Computed values

Within DFT (LDA), SnPbSeTe (P6<sub>3</sub>mc, hexagonal) is found to have a hole mass (harmonic mean over directions) of 0.322 m_e.